[HISS] oxygen vacancy near the a-Al2O3/β-Ga2O3(-201) interface, at a depth of 1.4 Å in amorphous Al2O3 from interface 1 (remark: one site in one model; a lower structure may be missing; the same calculation in HSE06 missed its lab check): transition level above valence band of β-Ga2O3 (+2/0) = 4.63 eV